Simulation summary

monoclinic ZrO2 [P21/c], Al on Zr's site next to La on Zr's site, charge -2 / r2SCAN (remark: such values missed their lab check) / initial-state shift in O 1s core-electron binding energy (ΔCEBE) from its perfect-crystal value, for a single atom 1.0 Å from the defect center -1.08 eV / initial-state shift in O 1s core-electron binding energy (ΔCEBE) from its perfect-crystal value, for a single atom 2.0 Å from the defect center -0.40 eV / initial-state shift in O 1s core-electron binding energy (ΔCEBE) from its perfect-crystal value, for a single atom 2.3 Å from the defect center -0.52 eV / initial-state shift in O 1s core-electron binding energy (ΔCEBE) from its perfect-crystal value, for a single atom 2.6 Å from the defect center -0.44 eV / initial-state shift in O 1s core-electron binding energy (ΔCEBE) from its perfect-crystal value, for a single atom 3.1 Å from the defect center -0.61 eV / initial-state shift in O 1s core-electron binding energy (ΔCEBE) from its perfect-crystal value, for a single atom 3.2 Å from the defect center -0.38 eV
the reaction H2* + I* → HI* + H* on Al-terminated D023-ZrAl3(110) / harmonic transition-state theory on optB88-vdW//rev-vdW-DF2 (remark: the same calculation in rev-vdW-DF2 missed its lab check on barriers) / base-10 logarithm of the per-site forward rate constant in s⁻¹ at 200 °C and unit coverages -5.9 / base-10 logarithm of the per-site forward rate constant in s⁻¹ at 300 °C and unit coverages -3.1 / base-10 logarithm of the per-site forward rate constant in s⁻¹ at 400 °C and unit coverages -1.2 / log₁₀(k_−1/s⁻¹), reverse step, per site with θ = 1 for each reacting adsorbate, T = 300 °C 11.4
the reaction BH2OC(CF3)(CHC(CF3)(O))* → BHOC(CF3)(CHC(CF3)(O))* + H* on Rh(100) / optB88-vdW//rev-vdW-DF2 (remark: not checked against measurements; a lower, chelated state may have been missed) / reaction energy at infinite separation of the adsorbed species -0.33 eV
non-crystalline In-Ga oxide of metal composition In:Ga = 1:5, O atom (neighbours Ga at 1.84 Å (which has 4 O), Ga at 1.93 Å (6 O), Ga at 1.93 Å (5 O); 3.26 Å from the defect) at an O vacancy (charge 0; the missing O was bonded to 1 In and 3 Ga; nearest metals Ga at 1.3 Å, In at 2.2 Å, Ga at 2.4 Å, Ga at 3.0 Å and In at 3.5 Å), smeared by 1 eV, energy axis anchored to the peak position measured for ZnO / r2SCAN with half a core hole (remark: such values missed their lab check; a learned potential made the glass) / X-ray absorption onset E_onset at the O K edge (0.25 Mb criterion) 532.81 eV / centroid energy of the O K-edge absorption spectrum between 528 and 548 eV 539.43 eV / energy of the 1st of 4 peaks in the oxygen K-edge X-ray absorption spectrum 534.9 eV / O K-edge photoabsorption peak location (no. 2 of 4) 536.7 eV / energy position of peak 3 of 4 in the O K-edge absorption spectrum 538.5 eV / photon energy of the 4th of 4 absorption maxima at the oxygen K edge 542.2 eV
H-terminated Ge(111) (one H per surface Ge atom), etch step (*Ge)GeHF2 + HCl(g) → *GeH + GeHClF2(g) (HCl breaking the last Ge-Ge back bond), lateral cell size: 1.25 nm² / r2SCAN+rVV10 (remark: its k-points omit Γ, so the gap may be too wide) / calculated HOMO–LUMO gap of the thin slab before the step, including surface states 1.48 eV / calculated thin-slab bandgap (transition state, surface states included) 1.46 eV / calculated thin-slab E_gap incl. surface states after reaction and desorption of any volatile product 1.49 eV
non-crystalline SiOCN with 11 atom % H (represented by Si₄₀O₄₀N₁₈C₁₀H₁₄), reaction Si-N + CH3OH → Si-OCH3 + H-N of one molecule with one Si-N bond, one representative bond, length 1.72 Å, reacting Si center with 2 O and 2 N neighbors, departing N with 3 Si at 122° and 127° relative to the bond / PBE0-D3(BJ) on r2SCAN+rVV10 geometries (remark: the glass is a bond-switching model; the attacked bond doesn't fully break) / calculated HOMO–LUMO gap of the transition-state cell at Γ 5.95 eV / calculated Γ-point band gap of the product supercell 5.76 eV
amorphous In-Zn oxide (In:Zn = 1:1), O atom (bonded to 2 In and 2 Zn; 3.81 Å from the defect) (the higher in shift of 2 such) at interstitial H (charge -1; as a hydroxyl; nearest metals In at 2.6 Å, In at 2.7 Å, In at 3.2 Å, In at 3.2 Å and In at 3.4 Å) / r2SCAN (remark: not checked against measurements; a learned potential made the glass; it may ionize in a larger cell; metals trap two of the electrons, and in HSE06 such forms are almost never as stable as charge +1; without the cell's charged background, about 0.2 eV higher per unit of positive charge; with the core hole its sign may differ) / O 1s BE shift (initial state only) vs. mean O BE of the defect-free film -0.01 eV / change in the atom's initial-state O 1s binding energy on introducing the defect -0.09 eV
α-quartz SiO2 [P3221], P on Si's site next to Sn on Si's site, net spin 1 μB at charge 0 and 0 μB at charge -1, in a metastable form at charge 0 / r2SCAN + one-dimensional multiphonon theory with HSE06 coupling (remark: one vibration describes it poorly; such values missed their lab check badly, and real capture can be far faster) / direct NMP electron capture cross section, 300 K, charge state 0 8.4e-16 cm²
diffusion of thorium in bulk iridium / rev-vdW-DF2 (remark: the same calculation in r2SCAN missed its lab check) / vacancy-mediated migration barrier of substitutional Th on Ir sites, as an Th–vacancy pair 2.44 eV
c-elemental silicon, Ag_Si–Hᵢ, charge 0, spin 1, about C3v symmetry, nucleus: Si with 3 Si at 2.32 to 2.33 Å and 1 Ag at 2.44 Å, with the most spin, mean of 3 alike / r2SCAN on HSE06 geometries (remark: not fully relaxed) / spin-up minus spin-down electron count in the atom's Voronoi cell 0.284 electrons
tantalum disilicide [P6₂22, hexagonal], Oᵢ center, additional low-energy O_i geometry, neighbours Si ×2 and Ta ×2, nearest pristine-lattice Si site at 1.40 Å / r2SCAN / O Bader charge -1.68 e / Bader atomic volume of oxygen 9.3 Å3
amorphous multicomponent oxide with In, Ga and Zn cations in a mole ratio of 1:1:4, O atom (bonded to 1 In, 1 Ga and 1 Zn; to 1 In, 1 Ga and 2 Zn without the defect; 2.86 Å from the defect) at an O vacancy holding one H (charge +1; as H on metal; the missing O was bonded to 1 In and 2 Zn; nearest metals Zn at 1.7 Å, Zn at 1.7 Å, Zn at 2.8 Å, In at 3.0 Å and In at 3.3 Å) / r2SCAN (remark: not checked against measurements; a learned potential made the glass; includes a lasting rearrangement of the glass; without the cell's charged background, about 0.2 eV higher per unit of positive charge; with the core hole its sign may differ) / O 1s BE shift (initial state only) vs. mean O BE of the defect-free film -0.23 eV / change in the atom's initial-state O 1s binding energy on introducing the defect -0.70 eV
bond cleavage in HCHO* to yield HCO* and H* on Ru(0001) with an acetylacetonate adlayer of 2.5 ligands nm⁻², 1.59 nm² cell, acac: acetylacetonate / harmonic transition-state theory on rev-vdW-DF2 (remark: this method missed its lab check on clean surfaces' barriers; an adsorbed state may be short-lived) / log₁₀(k_−1/s⁻¹), reverse step, per site with θ = 1 for each reacting adsorbate, T = 300 °C 5.4
ferroelectric orthorhombic hafnium dioxide, Mg_Hf–Si_Hf, charge -3, spin 1/2, about C1 symmetry, nucleus: Si with 3 O at 1.67 to 1.70 Å, part of the defect and with the most spin / PBEsol on HSE06 geometries (remark: the electron may be partly the host's own; the isotropic part lacks core polarization) / isotropic ²⁹Si hyperfine parameter A_iso -1496 MHz / axial spin-dipolar term b of the ²⁹Si A-tensor (A∥ = a_iso + 2b) -53.9 MHz
H-terminated AlN(0001) apart from the reaction site, reaction C2H5* → H* + C2H4(g) (β-hydride elimination; the group's β H atom goes to a surface Al atom that is two bonds from its site) at two neighbouring top atoms (Al-C2H5 and Al-H), 75% H coverage of the top-layer atoms, lateral cell area 1.00 nm² / r2SCAN+rVV10 / new H-Al bond length in the product 1.58 Å
Ni(CO)₄* ⟶ Ni(CO)₃* + CO* on Ni/Si-terminated NiSi(111) with an Cl areal density of 5.2 atoms per nm², periodic surface cell of 1.16 square nanometres / harmonic transition-state theory on optB88-vdW//rev-vdW-DF2 (remark: the same calculation in rev-vdW-DF2 missed its lab check on clean surfaces' barriers; the barrier may be far too high, as the path may not begin at the reactant's lowest pose; the layer rearranges into a higher form than its reference, and a lower one may exist; the search may have missed a lower arrangement of the layer; the barrier may be far too high, as the top wasn't joined to the reactant; no saddle, as the path falls straight to the products; may be too fast, as any rise to the separated fragments isn't counted) / log10 of the reactive uptake coefficient at 300 °C, excluding site blocking by the layer -9.7
amorphous multicomponent oxide with In, Ga and Zn cations in a mole ratio of 1:3:6, O atom (bonded to 1 In, 2 Ga and 1 Zn; 2.83 Å from the defect) at an O vacancy holding two H (charge 0; as two H on metals; the missing O was bonded to 2 Ga and 1 Zn; nearest metals Ga at 1.8 Å, Ga at 1.9 Å, Zn at 2.5 Å, Ga at 2.6 Å and Zn at 3.2 Å) / r2SCAN (remark: such values missed their lab check; a learned potential made the glass; the sign means little, as η is near 1) / electric quadrupole coupling constant C_Q of the O-17 nucleus -4.19 MHz / asymmetry η_Q of the quadrupole coupling tensor 0.95
amorphous In-Ga oxide (In:Ga = 1:2), O atom (bonded to 2 In and 1 Ga; 3.42 Å from the defect) at interstitial H (charge +1; as a hydroxyl; nearest metals Ga at 2.3 Å, In at 2.4 Å, In at 2.6 Å, Ga at 2.7 Å and In at 2.9 Å) / HSE06 on r2SCAN geometries (remark: such values missed their lab check; a learned potential made the glass) / electric quadrupole coupling constant C_Q of the O-17 nucleus 4.92 MHz
non-crystalline Ga-Zn oxide of metal composition Ga:Zn = 1:1, O atom (bonded to 1 Ga and 3 Zn at 1.82 to 2.06 Å), undefected host, quenched structure no. 8 / LAK on r2SCAN geometries (remark: such values missed their lab check; a learned potential made the glass) / electric quadrupole coupling constant C_Q of the O-17 nucleus -3.06 MHz
amorphous multicomponent oxide with In, Ga and Zn cations in a mole ratio of 2:3:1, O atom (bonded to 1 In and 2 Ga; 3.09 Å from the defect) at an O vacancy (charge +2; the missing O was bonded to 1 In, 1 Ga and 1 Zn; nearest metals Zn at 1.7 Å, Ga at 1.9 Å, In at 2.3 Å, Ga at 3.5 Å and Ga at 3.8 Å) / r2SCAN (remark: not checked against measurements; a learned potential made the glass; without the cell's charged background, about 0.2 eV higher per unit of positive charge; with the core hole its sign may differ) / O 1s BE shift (initial state only) vs. mean O BE of the defect-free film 0.56 eV / change in the atom's initial-state O 1s binding energy on introducing the defect 0.39 eV
non-crystalline In-Ga oxide of metal composition In:Ga = 3:1, O atom (neighbours In at 2.11 Å (which has 6 O), In at 2.12 Å (6 O), In at 2.14 Å (6 O), In at 2.34 Å (6 O)), sample 3, generated by quenching, no defect introduced, smeared by 1 eV, energy axis anchored to the peak position measured for ZnO / r2SCAN with half a core hole (remark: such values missed their lab check; a learned potential made the glass) / X-ray absorption onset E_onset at the O K edge (0.25 Mb criterion) 531.60 eV / centroid energy of the O K-edge absorption spectrum between 528 and 548 eV 538.60 eV / energy of the 1st of 3 peaks in the oxygen K-edge X-ray absorption spectrum 533.4 eV / O K-edge photoabsorption peak location (no. 2 of 3) 537.0 eV / energy position of peak 3 of 3 in the O K-edge absorption spectrum 540.0 eV
rutile germanium oxide, Fe_Ge center, charge +1, spin 3/2, about D2h symmetry / PBEsol on HSE06 geometries (remark: not a gapped ground state in this method) / summed spin population Σρ(Fe) 2.01 electrons / summed spin population Σρ(Ge) 0.00 electrons / summed spin population Σρ(O) 1.00 electrons
oxygen vacancy in amorphous In–W–O (In:W = 14:1), E_F at the CBM, referenced to ½O₂ / DD-PBE0 (remark: a learned potential made the glass; not checked against measurements; single trapped electrons weren't searched, and may be lower in hybrids) / standard deviation of the formation energy over sites, charge state +2 0.47 eV
wet-etch step in which aqueous OH⁻ breaks the Ge-O bond of the GeO₂ cluster model Ge(OH)₃-OGe(OH)₃, without additional explicit water molecules, etchant 1 mol L⁻¹, associative route / ωB97M-V/SMD//B3LYP-D4 (remark: this method missed its lab check; with so few waters the separated reactants lie too high, so the etchant seems too reactive) / Gibbs free energy of association of the separated reactants into the reactant complex at 25 °C -61.4 kJ/mol / ΔG_TS1 referenced to the separate reactants (Ge–O bond making and H transfer, T = 25 °C) -45.8 kJ/mol / ΔG(INT) vs. separated reactants (adduct, 25 °C) -83.0 kJ/mol / relative free energy of TS2 at 25 °C (Ge-O cleavage, separated reactants taken as zero) -49.6 kJ/mol / Gibbs free energy change from the separated reactants to the product complex at 25 °C -56.1 kJ/mol